| Compound | Space group | Case | measured | Functional | Remark | Result |
|---|---|---|---|---|---|---|
| Zr$_{6}$SiSb$_{2}$ | P$\bar{6}$2m, no. 189 | - | - | GGA-PBEsol | - | lowest optical phonon frequency at Γ (imaginary shown as negative) 94.29 cm^-1 |
| phi-AgIn$_{2}$ | - | Ti dopant on an In site (Ti$_{In}$), substitution level 1/16 | - | HSE06 | doubtful: the cell isn't fully relaxed | density of states within about 0.4 eV of the Fermi energy 0.366 states/eV per atom; spin polarization near the Fermi level 4.82 %; total spin magnetic moment of the cell 1.749 μB; highest spin magnetic moment among all atomic sites 1.621 μB |
| Y3GaN | Cmcm | neutral Y vacancy (14-fold site), 30-atom cell, from the pure elements | - | MS0 | doubtful: it includes the strain energy of another functional's geometry | energy of formation 2.9 eV |
| CdZn$_{4}$Se$_{4}$Te(11$\bar{2}$0) surface | R3m, no. 160 | 6.1 Å thick layer | - | SOGGA | - | ionisation energy 5.5 eV |
| Cu$_{2}$In$_{3}$ | P$\bar{3}$m1, no. 164 | Cd dopant on an In site (Cd$_{In}$) (11-fold site), substitution level 1/18 | - | N12 | doubtful: it includes the strain energy of another functional's geometry | ΔE$_{sub}$ -0.2 eV |
| anatase TiO2 | I41/amd | (101) surface, 7.0 Å film | TiO2 (anatase, I41/amd): mean surface energy 0.7 J/m² | Buckingham (force field) | - | surface energy γ 1.4 J/m^2 |
| Rb$_{5}$CoTeO$_{2}$ | P4/mmm, no. 123 | Ca dopant on a Rb site (Ca$_{Rb}$) (10-fold site), substitution level 1/20 | - | r2SCAN+rVV10 | doubtful: the moment doesn't fit the electron count, so bands are partly filled on this k-mesh | total spin magnetic moment of the cell 8.5 μB; highest spin magnetic moment among all atomic sites 1.776 μB |
| Ca$_{2}$RuNiGe$_{2}$ | P$\bar{4}$m2, no. 115 | - | - | GGA-PBEsol | - | density of states within about 0.4 eV of the Fermi energy 0.615 states/eV per atom |
| Ti$_{6}$Ir$_{7}$Al$_{16}$ | Fm$\bar{3}$m, no. 225 | Hg dopant on an Al site (Hg$_{Al}$) (13-fold site), substitution level 1/16 | - | AM05 | doubtful: it includes the strain energy of another functional's geometry | ΔE$_{sub}$ 2.1 eV |
| Sc$_{6}$N$_{5}$(110) surface | C2/m, no. 12 | 9.1 Å thick layer | - | GGA-PBEsol | - | density of states within about 0.2 eV of the Fermi energy 0.563 states/eV per atom |
| Y6N5F | C2/m | (010) surface, 5.2 Å film | - | r²SCAN | - | surface energy γ 3.0 J/m^2 |
| Zr5Sb3Se | P63/mcm | As substituting for Sb, 1 in 12 | - | r²SCAN | - | lattice parameter a 8.522 Å; lattice parameter c 6.106 Å; average bond length at the dopant site (13 nearest neighbors) 3.186 Å; change in average atomic volume -0.874 % |